Simulation summary

Compound & Symmetry & Case & Theory & Remark & Result \\
\hline
monoclinic Ga$_2$O$_3$ & - & hydrogen–vacancy defect pair (H$_{\mathrm{i}}$–V$_{\mathrm{Ga}}$), Ga site in a shell of 4 O, mean radius 1.84 Å, charge states +2 and +1 with net moments of 2 μB and 1 μB respectively & HISS & the same atoms are lower as another defect; this method missed its lab check & transition level ε(2+/+) measured from the VBM 1.65 eV; transition level ε(2+/+) measured down from the CBM 3.74 eV \\
wurtzite AlN & P6$_3$mc & strontium-for-aluminum substitution (Sr$_{\mathrm{Al}}$), N↑ − N↓ equivalent to 2 μB at q = +1 and 1 μB at q = 0 & HSE06 hybrid DFT & - & transition level ε(+/0) measured from the VBM 0.73 eV; transition level ε(+/0) measured down from the CBM 4.86 eV \\
rutile GeO$_2$ & - & gold-for-germanium substitution (Au$_{\mathrm{Ge}}$), spin state with total moment 0 μB for defect charge +1 and 1 μB for defect charge 0, metastable form of the defect at charge 0 & HISS & this method missed its lab check & transition level ε(+/0) measured from the VBM 2.49 eV; transition level ε(+/0) measured down from the CBM 2.55 eV \\
ZrSiO4 & I41/amd & N on O's site, net spin 0 μB at charge +5 and 1 μB at charge +4, in a metastable form at charge +4 & r2SCAN meta-GGA & it has rearranged away from the named sites; the same atoms are lower as another defect; an unsure charge correction; this method missed its lab check & transition level ε(5+/4+) measured from the VBM 1.41 eV; transition level ε(5+/4+) measured down from the CBM 3.82 eV \\
monoclinic HfO$_2$ & - & lanthanum–carbon defect pair (La$_{\mathrm{Hf}}$–C$_{\mathrm{O}}$), O site type: 4 × Hf at mean 2.20 Å, spin polarization 0 μB at q = -1 and 1 μB at q = -2, metastable minimum used for q = -2 & r2SCAN meta-GGA & this method missed its lab check & transition level ε(−/2−) measured from the VBM 3.00 eV; transition level ε(−/2−) measured down from the CBM 1.58 eV \\
InGaZnO$_4$ & P2/m & lithium–fluorine defect pair (Li$_{\mathrm{Zn}}$–F$_{\mathrm{O}}$), ordered cation arrangement, O site bonded to 3 In and 1 Zn at 2.12 Å on average, net magnetization 2 μB (q = +2), 1 μB (q = +1) & DD-r2SCAN & - & transition level ε(2+/+) measured from the VBM 0.55 eV; transition level ε(2+/+) measured down from the CBM 3.54 eV \\
ordered Mg$_{0.125}$Zn$_{0.875}$Se & F$\bar{4}$3m & scandium-for-zinc substitution (Sc$_{\mathrm{Zn}}$), ordered alloy, Wyckoff position 4b, coordinated by 4 Se at an average distance of 2.47 Å & r2SCAN with HSE06 band edges + a polaron self-interaction correction & less sure for a partly filled d or f shell; the host's gap may be too narrow; this method missed its lab check & transition level ε(+/0) measured from the VBM 2.30 eV; transition level ε(+/0) measured down from the CBM 0.19 eV \\
HfZrO4 & Pc & C on O's site next to interstitial H, on the O site with 2 Hf + 2 Zr neighbours at a mean 2.19 Å, net spin 1 μB at charge -2 and 0 μB at charge -3, in a metastable form at charge -2 & DD-r2SCAN & one charge is never the lowest (negative U) & transition level ε(2−/3−) measured from the VBM 3.40 eV; transition level ε(2−/3−) measured down from the CBM 2.93 eV \\
single V atom substituted for W in free-standing monolayer 2H-WSe$_2$ & - & - & dielectric-dependent range-separated hybrid r2SCAN & a charge is only barely stable; such values missed their lab check & transition level ε(+/0) measured from the VBM 0.12 eV; transition level ε(+/0) measured down from the CBM 2.46 eV; ε(+1/0) vs. vacuum -5.65 eV \\
Ta_W in free-standing monolayer 2H-WS$_2$ under 4% biaxial tensile strain & - & - & rev-vdW-DF2 & such values missed their lab check & transition level ε(0/−) measured from the VBM 0.46 eV; transition level ε(0/−) measured down from the CBM 0.54 eV; ε(0/-1) vs. vacuum -5.27 eV \\
m-ZrO$_2$ & - & selenium-for-oxygen substitution (Se$_{\mathrm{O}}$), O site type: 4 × Zr at mean 2.21 Å, spin polarization 0 μB at q = +4 and 1 μB at q = +3, metastable minimum used for q = +3 & HSE06 hybrid DFT & it has rearranged away from the named sites; one charge is never the lowest (negative U) & transition level ε(4+/3+) measured from the VBM 2.83 eV; transition level ε(4+/3+) measured down from the CBM 2.46 eV \\
corundum (Al$_2$O$_3$) & - & germanium–carbon defect pair (Ge$_{\mathrm{Al}}$–C$_{\mathrm{Al}}$), lowest-energy configuration for each charge state & r2SCAN meta-GGA & not checked against measurements & transition level ε(+/0) measured from the VBM 3.97 eV; pressure coefficient of ε(+1/0) − E$_V$ 6 meV/GPa; d[E$_C$ − ε(+1/0)]/dP 43 meV/GPa \\